{"formula": "SnPtO4", "sg": "I41md", "case": "Fe_Pt center, 12.5% Fe substitution", "xc": "PBEsol", "remark": "doubtful: the cell isn't fully relaxed", "net spin moment of the cell [μB]": 3.825, "largest spin moment on one atom [μB]": 3.002}
{"formula": "Mg3Nb6O11", "sg": "P-3m1", "case": "Ti substituting for Nb, 1 in 12", "xc": "r2SCAN+D3(BJ)", "net spin moment of the cell [μB]": 0.995, "largest spin moment on one atom [μB]": 0.222}
{"formula": "Ag2ZnSiO4", "sg": "Pc", "case": "As substituting for O (site 1 of 4), 1 in 16", "xc": "r2SCAN", "net spin moment of the cell [μB]": 1, "largest spin moment on one atom [μB]": 0.202}
{"formula": "Rb2ZnGe", "sg": "Cmcm", "case": "neutral Zn-on-Ge antisite, 32-atom cell", "xc": "WC", "remark": "doubtful: a missing or small moment may come from starting with too little spin, or none", "net spin moment of the cell [μB]": 0.000, "largest spin moment on one atom [μB]": 0.000}